Calculated properties

We ran r2SCAN on r2SCAN+rVV10 geometries on a Si atom (in SiH3; bonded to 3 H, and to O and Cu of the surface) of reacted SiH4 (split into SiH3 (on Cu and O) and H (on Cu)) on bare Cu₂O (111) substrate (adsorbed at a surface density of 0.81 × 10¹⁴ per cm²) (remark: another termination may be more stable; the surface is metastable, as it has a lower form; includes a rearrangement of the slab; other products may be lower) and found that its ground-state QTAIM charge of Si is 2.74 e, its net Bader charge of the core-ionized silicon atom, core-hole charge included is 1.92 e and its change in adsorbate Bader electron population from the ground state to the core-hole state (overestimates electron transfer) is 0.56. We ran r2SCAN on r2SCAN+rVV10 geometries on a surface Si atom (bonded to 3 N, and to O of the adsorbate; 0.2 Å below the adsorbate-free surface's top heavy atom) beside reacted HCOOH (split into OH (on Si) and CHO (on N and Si)) on bare (0001) β-Si₃N₄ (adsorbed at a surface density of 0.67 × 10¹⁴ per cm²) (remark: the surface is metastable, as it has a lower form; other products may be lower) and found that its ground-state QTAIM charge of Si is 3.10 e and its net Bader charge of the core-ionized silicon atom, core-hole charge included is 3.10 e.